{"compound": "gas-phase dissociative attachment (e + Te(OH)2 → OH⁻ + Te(OH))", "method": "CCSD(T)//ωB97X-D3(BJ)", "remark": "not checked against measurements", "reaction threshold energy from thermochemistry at 0 K [eV]": 1.12}
{"compound": "the gas-phase dissociative electron attachment e⁻ + AlMe2(CH2Ph) → AlMe2⁻ + CH2Ph", "method": "ωB97M-V//ωB97X-D3(BJ)", "remark": "not checked against measurements", "reaction threshold energy from thermochemistry at 0 K [eV]": 2.22}
{"compound": "gas-phase dissociative electron attachment e⁻ + InMe(OAc) → InMe + OAc⁻", "method": "B2GP-PLYP-D3(BJ)//ωB97X-D3(BJ)", "remark": "not checked against measurements", "reaction threshold energy from thermochemistry at 0 K [eV]": -0.32}
{"compound": "gas-phase reaction e + Si2F6 → SiF3SiF2 + F⁺ + 2e", "system": "parent molecule: hexafluorodisilane", "method": "B2GP-PLYP-D3(BJ)//ωB97X-D3(BJ)", "remark": "not checked against measurements", "reaction threshold energy from thermochemistry at 0 K [eV]": 24.15}
{"compound": "gas-phase dissociative electron attachment e⁻ + RuCpMe(CO) → RuMe(CO) + Cp⁻", "method": "r2SCAN-D4//ωB97X-D3(BJ)", "remark": "not checked against measurements", "reaction threshold energy from thermochemistry at 0 K [eV]": 1.94}
{"compound": "gas-phase dissociative electron attachment e⁻ + Sn(iPr)(NMe2) → Sn(iPr)⁻ + NMe2", "method": "PBE0-D3(BJ)//ωB97X-D3(BJ)", "remark": "not checked against measurements", "reaction threshold energy from thermochemistry at 0 K [eV]": 1.54}
{"compound": "gas-phase DI channel e⁻ + CHF2Cl → 2e⁻ + CF2Cl⁺ + H", "method": "PBE0-D3(BJ)//ωB97X-D3(BJ)", "reaction threshold energy from thermochemistry at 0 K [eV]": 12.65}
{"compound": "gas-phase dissociative ionization e⁻ + ZnCl(dmp) → ZnCl + dmp⁺ (rearranged) + 2 e⁻", "system": "dmp: 3-dimethylaminopropyl", "method": "PBE0-D3(BJ)//ωB97X-D3(BJ)", "remark": "not checked against measurements", "reaction threshold energy from thermochemistry at 0 K [eV]": 8.48}
{"compound": "the gas-phase ion-pair formation e⁻ + SiH2(OEt)2 → SiH2(OEt)⁻ + OEt⁺ (rearranged) + e⁻", "method": "B2GP-PLYP-D3(BJ)//ωB97X-D3(BJ)", "remark": "not checked against measurements", "reaction threshold energy from thermochemistry at 0 K [eV]": 10.11}
{"compound": "gas-phase DI channel e⁻ + YCl3(C2H4) → 2e⁻ + YCl2(C2H4)⁺ + Cl", "method": "CCSD(T)//ωB97X-D3(BJ)", "remark": "not checked against measurements", "reaction threshold energy from thermochemistry at 0 K [eV]": 11.44}
{"compound": "gas-phase ion-pair formation e⁻ + Se(NMe2)(OH) → Se(NMe2)⁺ + OH⁻ + e⁻", "method": "r2SCAN-D4//ωB97X-D3(BJ)", "remark": "not checked against measurements", "reaction threshold energy from thermochemistry at 0 K [eV]": 8.62}
{"compound": "gas-phase dissociative ionization e⁻ + Ir(MeCp)(C2H4) → Ir(C2H4)⁺ + MeCp + 2 e⁻", "method": "PBE0-D3(BJ)//ωB97X-D3(BJ)", "remark": "not checked against measurements", "reaction threshold energy from thermochemistry at 0 K [eV]": 11.40}
{"compound": "gas-phase ion-pair dissociation e⁻ + AsH(NH2) → As(NH2)⁺ + H⁻ + e⁻", "method": "PBE0-D3(BJ)//ωB97X-D3(BJ)", "remark": "not checked against measurements", "reaction threshold energy from thermochemistry at 0 K [eV]": 9.81}
{"compound": "gas-phase dissociative ionization e⁻ + nPrCHO → CH2CH2CHO + CH3⁺ + 2 e⁻", "system": "parent molecule: butanal", "method": "PBE0-D3(BJ)//ωB97X-D3(BJ)", "reaction threshold energy from thermochemistry at 0 K [eV]": 13.66}
{"compound": "the gas-phase dissociative ionization e⁻ + Sb(CF3)2 → Sb(CF3)⁺ + CF3 + 2 e⁻", "method": "B2GP-PLYP-D3(BJ)//ωB97X-D3(BJ)", "remark": "not checked against measurements", "reaction threshold energy from thermochemistry at 0 K [eV]": 11.13}
{"compound": "gas-phase electron-impact ion-pair formation MoCl5(SH) + e⁻ → MoCl4(SH)⁺ (weakly bound complex) + Cl⁻ + e⁻", "method": "PBE0-D3(BJ)//ωB97X-D3(BJ)", "remark": "not checked against measurements", "reaction threshold energy from thermochemistry at 0 K [eV]": 5.87}
{"compound": "gas-phase negative ion formation via e⁻ + SF3Br → SF2Br⁻ + F", "method": "CCSD(T)//ωB97X-D3(BJ)", "remark": "not checked against measurements", "reaction threshold energy from thermochemistry at 0 K [eV]": 0.07}
{"compound": "gas-phase ion-pair formation e⁻ + SiF3(OPh) → SiF3⁻ + OPh⁺ + e⁻", "method": "B2GP-PLYP-D3(BJ)//ωB97X-D3(BJ)", "remark": "not checked against measurements", "reaction threshold energy from thermochemistry at 0 K [eV]": 10.80}
{"compound": "the gas-phase dissociative ionization e⁻ + Si(CH2tBu)F3 → Si(CH2tBu)F2 + F⁺ + 2 e⁻", "method": "PBE0-D3(BJ)//ωB97X-D3(BJ)", "remark": "not checked against measurements", "reaction threshold energy from thermochemistry at 0 K [eV]": 24.17}
{"compound": "dissociation of an isolated C2F3 molecule into C2F2 and F⁻ upon capture of a free electron", "system": "parent molecule: trifluorovinyl radical", "method": "CCSD(T)//ωB97X-D3(BJ)", "remark": "not checked against measurements", "reaction threshold energy from thermochemistry at 0 K [eV]": -0.23}
{"compound": "gas-phase dissociative ionization e⁻ + FeCpMe(CO) → FeMe(CO)⁺ + Cp + 2 e⁻", "method": "PBE0-D3(BJ)//ωB97X-D3(BJ)", "remark": "not checked against measurements", "reaction threshold energy from thermochemistry at 0 K [eV]": 10.24}
{"compound": "the gas-phase dissociative ionization e⁻ + SnCl2(NMe2)2 → SnCl2(NMe2)⁺ + NMe2 + 2 e⁻", "method": "r2SCAN-D4//ωB97X-D3(BJ)", "remark": "not checked against measurements", "reaction threshold energy from thermochemistry at 0 K [eV]": 9.87}
{"compound": "e + SnCl4(PH3) → PH3 + SnCl4+ + 2e (dissociative ionization, gas phase)", "method": "ωB97M-V//ωB97X-D3(BJ)", "remark": "not checked against measurements", "reaction threshold energy from thermochemistry at 0 K [eV]": 11.32}
{"compound": "the gas-phase dissociative ionization e⁻ + SnHMe2 → SnHMe + CH3⁺ + 2 e⁻", "method": "PBE0-D3(BJ)//ωB97X-D3(BJ)", "remark": "not checked against measurements", "reaction threshold energy from thermochemistry at 0 K [eV]": 11.73}